First-principles data

formula & space group & system & theory & remark & result \\
\hline
LuO$_{4}$Y (100) & Cm, no. 8 & O-terminated, with O and Y beneath, from the bulk band edges & r2SCAN meta-GGA & - & IP 6.35 eV \\
Al$_{4}$CoFe$_{3}$ (100) & P4/mmm, no. 123 & Fe$_{3}$Co-terminated, with 4 Al beneath & r2SCAN meta-GGA & - & workfunction 4.29 eV \\
CuGaMg$_{2}$S$_{4}$ & I-42m, no. 121 & sulfur-site fluorine & r2SCAN with HSE06 band edges & - & N$_{unpaired}$ (q = +1) 0.00; N$_{unpaired}$ (q = 0) 1; N$_{unpaired}$ (q = -1) 0.00 \\
ordered Ba$_{0.25}$Sr$_{0.75}$F$_{2}$ & Pm-3m, no. 221 & antisite strontium on the barium sublattice & r2SCAN with HSE06 band edges & Its formation energy is below zero at every Fermi level, so either the crystal takes up this defect in bulk, or a competing phase that would limit it isn't listed & 0–0 transition energy for electron capture starting from charge state +1 6.86 eV; E$_{rel}$ (e⁻ capture at q = +1) 2.86 eV; average phonon energy ⟨ħω⟩ for electron trapping at a defect of charge +1 47 meV; lower-bound Huang-Rhys factor for capture of an electron by the defect with charge +1 60.8; classical activation energy for non-radiative electron capture by a centre of charge +1 1.40 eV; luminescence band maximum for radiative capture of an electron by the defect with charge +1 4.00 eV \\
Co1.5Ru0.5MnSn & Fm-3m & random alloy & r2SCAN meta-GGA & - & average Co–Mn bond length 2.60 Å; average Co–Sn bond length 2.60 Å; average Ru–Mn bond length 2.65 Å; average Ru–Sn bond length 2.66 Å \\
ordered Ga$_{0.125}$Al$_{0.875}$N & Cm, no. 8 & aluminum interstitial & r2SCAN with HSE06 band edges & - & N$_{unpaired}$ (q = +3) 0.00; N$_{unpaired}$ (q = +1) 0.00; N$_{unpaired}$ (q = 0) 1 \\
beta-GaS & - & sulfur vacancy defect, defect formation energy minimized over growth conditions & r2SCAN+rVV10 with HSE06 band edges & - & defect formation energy at mid-gap 1.60 eV \\
As$_{2}$BaNi$_{2}$O$_{8}$ (01-15) & R-3, no. 148 & O-terminated, with O beneath & r2SCAN+U & - & magnetization integrated within the sphere around each topmost Ni atom 1.64 Bohr magnetons \\